Q: What does DFT-r2SCAN give for BaGeTeO6 in P-6c2?
A: The hole mass (harmonic mean over directions) is 1.705 m_e.

Task: estimate the rMGGAC result for RbCuC2 in P4_2/mmc (remark: doubtful).
Answer: hole mass (harmonic mean over directions) 1.179 m_e